Simulation summary

Calculations on the neutral La vacancy (VLa) in AuLa4LiO8 [Cmmm] (lanthanum-rich environment) with r2SCAN yield a defect formation enthalpy ΔHf of 11.8 eV.
With r2SCAN, we obtain for IrSeSn [P21/c] an E_f of -0.5 eV per atom.
Calculations on CdCsSmTe3 [Cmcm] with r²SCAN+rVV10 yield a density of 5.69 g cm⁻³ and an E_hull (compound itself excluded from the hull) of -23 meV atom⁻¹. In experiments on it, the density is 5.689 g/cm³ (orthorhombic, calculated from X-ray cell).
With LDA, we obtain for the Al3CuEr3Si2 (20-21) surface [P-62m] a surface energy γ of 1.6 J/m^2.
With r²SCAN, against HSE06's band edges, we obtain for a Mg substitutional on Sc (Mg_Sc) in zircon O4ScV a donor ionisation energy (EC − ED) of 3.26 eV, an energy of the defect's acceptor level (E_VBM = 0) of 0.90 eV, a deepest defect level measured from the nearest band edge of 0.90 eV, a defect-related photoluminescence (PL) peak energy of 2.80 eV and a defect capture barrier Eb (classical) of 2.95 eV.
Calculations on monoclinic LaO4Ta with r²SCAN+rVV10 yield a net magnetic moment μ of 0.0 μB/atom.
With r2SCAN, we obtain for the (001) surface of HfZr4N4 [I4/m] an Ead (intact H2, r2SCAN) of -0.18 eV.
With r²SCAN+rVV10, we obtain for the (31-1) surface of Y2Hf2N3 [C2/m] a WF of 3.1 eV.
With r2SCAN, we obtain for the neutral Co vacancy (VCo) in CoGeMn [Pnma] (cobalt-rich environment) a defect formation enthalpy ΔHf of 0.9 eV.
Calculations on AlCuP2S6 [R3] with r2SCAN yield an E_f of -0.5 eV per atom.
Calculations on the As4Hf3Ni4 (110) surface [Immm] (nonmagnetic calculation) with r2SCAN yield a WF of 3.6 eV.
With r2SCAN, we obtain for Cu2LuSi2 [I4/mmm] a rigidity modulus of 79 GPa and an elastic modulus of 196 GPa.